Compound  Theory  E − E_start [eV]
Si: the Si(001) surface with 1 B, 2 Cl and 3 Si added, structure e416d8  Ours   (PBEsol)  -2.93